First-principles data

- Ta3SbSe6 (P6322, no. 182): r²SCAN ΔH_f -0.74 eV/atom